reaction Ni(iPr-amd)2* → Ni(CH3CH(CH3)NC(CH3)NC(CH3)CH3)(iPr-amd)* + H* on Al-terminated Ni2Al3(10-11), iPr-amd: N,N'-diisopropylacetamidinate by harmonic transition-state theory on RPBE//rev-vdW-DF2 (remark: the barrier may be far too high, as the path may not begin at the reactant's lowest pose) => log10 of the rate constant of the forward reaction in s⁻¹ at 200 °C -1.4, log10 of the rate constant of the forward reaction in s⁻¹ at 300 °C 1.2, log10 of the rate constant of the forward reaction in s⁻¹ at 400 °C 3.0, common logarithm of the rate constant of the back reaction in s⁻¹ per site, at 300 °C and unit coverages -1.6, log10 of the reaction probability per gas-surface collision at 300 °C -3.5